{"formula": "freestanding Hf0.5Zr0.5O2 membrane with (110) faces and 8 cation layers, derived from the monoclinic P21/c polymorph", "case": "alternating Hf/Zr layers, coverage of 3 HF per 38 Å² surface cell on each side", "xc": "r2SCAN on r2SCAN+rVV10 geometries", "remark": "not checked against measurements", "surface energy σ (mean of both faces, relative to the crystal and free HF at 0 K) [J m⁻²]": -1.0, "formation energy relative to monoclinic P21/c bulk and gas-phase HF at 0 K [meV per cation]": -289.5, "ΔE_bulk of the parent phase relative to the m-phase (P21/c) [meV per cation]": 0.3, "binding energy per adsorbed HF relative to the pristine film (negative for favorable binding) [eV]": -2.025}